Computed values

1. Ni2GaO4 (Fd-3m, No. 227): r2SCAN+U wavelength of the reflectance dip 580 nm, reflectance at the dip 3 %
2. RaHg4F12 (Im-3m, No. 229): r²SCAN wavelength of the reflectance dip 530 nm, reflectance at the dip 0.0 %
3. FeNiAl2 (P4/mmm, No. 123): r²SCAN wavelength of the reflectance dip 480 nm, reflectance at the dip 41 %